Calculated properties

| Crystal | System | Functional | Remark | Result |
|---|---|---|---|---|
| substitutional Mo on Al sites at the RuAl(110)/O-terminated α-quartz SiO<sub>2</sub>(0001) coincidence interface | 1 solute per 1.26 nm², 10:6 surface unit cell match, twist angle 0°, SiO<sub>2</sub> strain 1.1% and -1% | PBEsol | not checked against measurements; an idealized interface, with no sites tried inside the SiO2; the partner has distorted; the interface was relaxed in a higher electronic state | segregation energy from a substitutional site in bulk RuAl (negative if bound) (most stable site) 0.41 eV |
| Mo_Al at the Σ5 (210)[001] STGB of CsCl-type RuAl | solute on the Al site 3.6 Å away from the interface plane, boundary area of 1.19 nm² per solute atom | r2SCAN | not checked against measurements | segregation energy from a substitutional site in bulk RuAl (negative if bound) 0.40 eV |
| Al substituting for Ru at the coincidence interface of RuAl(110) with Si-terminated 3C-SiC(111) | one antisite atom per 1.64 nm², matched at 13:20 surface cells, rotated by 16.1°, SiC strained by 0.8% and -1.3% | RPBE | not checked against measurements; an idealized interface, with no sites tried inside the SiC | segregation energy from a substitutional site in bulk RuAl (negative if bound) (most stable site) -0.37 eV |
| substitutional Al on the Ru site at the RuAl(110)/Ti(0001) coincidence interface | area per antisite 1.26 nm², commensurate at 10:18 surface cells, twist angle of 5.3°, in-plane strains of -2.2% and -4.2% in Ti | r2SCAN | not checked against measurements; an idealized interface, with no sites tried inside the Ti; a lower structure may exist; a lower, rearranged form isn't counted | segregation energy from a substitutional site in bulk RuAl (negative if bound) (most stable site) 0.24 eV |
| Mn substituting for Al at the coincidence interface of RuAl(110) with N-terminated TiN(111) | substituting for Al 0.7 Å from the interface plane, one solute atom per 1.64 nm², matched at 13:21 surface cells, rotated by 11.3°, TiN strained by 1.7% and -1.2% | r2SCAN | not checked against measurements; an idealized interface, with no sites tried inside the TiN | segregation energy from a substitutional site in bulk RuAl (negative if bound) -0.15 eV |